crystal; symmetry; functional; mixing enthalpy with respect to I-42d HgSnAs2 and I-42d ZnSnAs2 [meV/atom]
ZnHgSn2As4; I-4; mBEEF; 5.685